With r²SCAN, we obtain for O12VZn11(11-20) surface [R3, no. 146] (remark: on the Zn5VO6 side of (11−20), N next to V, H to O) a dissociative chemisorption energy of NH3 with fragments on neighbouring sites at the r²SCAN level of -0.84 eV.

With derived from HSE06, and from the study of self-trapping (r2SCAN, with the carrier's self-interaction removed), with any spin-orbit correction, we obtain for H4N2Zn [I-42d, no. 122] a computed band gap (including any spin-orbit correction) minus the self-trapped hole level depth of 2.41 eV.

Calculations on AlB2W2 [I-4m2, no. 119] with r²SCAN yield a bulk elastic modulus of 280 GPa.

With LDA, we obtain for the (11-20) surface of MoTe [P63/m] a γ_surf of 0.05 J/m2.

Calculations on ordered AlSb0.75As0.25 [P-43m, no. 215] with the Wannier-Mott model (on r2SCAN's masses and permittivity) (remark: by the Wannier-Mott model) yield a computed exciton binding energy included in the optical gap of 0.01 eV.

Calculations on Ni2In-type AlZr2(10-12) surface with r²SCAN yield a γ_surf of 1.85 J/m2.

With r²SCAN, we obtain for the (10-14) surface of AgPaO3 [R-3c] a γ_surf of 1.03 J/m2.

With r2SCAN+rVV10, we obtain for H2KS3 [P1, no. 1] a shear modulus of elasticity of 5 GPa and an elastic modulus of 14 GPa.

Calculations on the (001) surface of CuZn2GaS4 [I-42m] with r²SCAN yield a γ_surf of 0.77 J/m2.

With r²SCAN, we obtain for Al2C3Ta4(0001) surface [P-3m1, no. 164] a work function Φ of 4.38 eV.

Calculations on CCr2Ge MAX phase(0001) surface [P6_3/mmc, no. 194] with r²SCAN yield a γ_surf of 1.78 J/m2.

Calculations on BaLa5Sb6(131) surface [C2/m, no. 12] with r²SCAN yield a γ_surf of 0.49 J/m2.

Calculations on Ruddlesden–Popper O10Ru3Sr4 [Cmce, no. 64] with r²SCAN yield a calculated density of 6.20 g cm⁻³, an energy above the convex hull of competing phases of -1 meV per atom, an E_coh of 5.38 eV/atom and a Fermi-level density of states of 0.16 per eV per atom.

Calculations on Cd3Sn [Pm-3m] with r²SCAN yield an average volume per atom of 23.4 Å3/atom.

Calculations on Na3O12Sc2V3 [Ia-3d, no. 230] with DD-r2SCANH yield a difference between the lowest direct and fundamental band gaps (E_dir − E_g) in DD-r2SCANH of 0.00 eV.

Calculations on LaMg4N12NaZn12 [P312, no. 149] with r2SCANh yield a magnetic moment of 0.00 μB per atom.

Calculations on AgAlP2S6 [P2_1, no. 4] with HSE06 yield a computed energy band gap of 2.85 eV.

With r²SCAN, we obtain for CaO6V2 [R-3, no. 148] a calculated density of 3.23 g cm⁻³ and an E_coh of 5.89 eV/atom.

Calculations on Bi2PbS4 [R-3m, no. 166] with r2SCAN+rVV10 yield a magnetic moment of 0.00 μB per atom.

With r²SCAN, we obtain for B2CuIr2 [P-3m1, no. 164] an E_form of -0.08 eV/atom.

With r²SCAN, we obtain for Sc6Hf2C7 [Fm-3m] a magnetic moment of 0.00 μB per atom.

With r²SCAN, we obtain for Cs2Hf2O5 [C2/m, no. 12] a magnetic moment of 0.00 μB per atom.

Calculations on Li on Mg's site in AgMgSeI [Pca21] with r2SCAN+rVV10, against HSE06's band edges yield a dopant acceptor level above the VBM of 0.71 eV and an energy separation between the deepest defect level and the nearest band edge of 0.71 eV.

Calculations on Hf2N7Ti6 [Fm-3m, no. 225] with r²SCAN yield a computed energy band gap of 0.00 eV.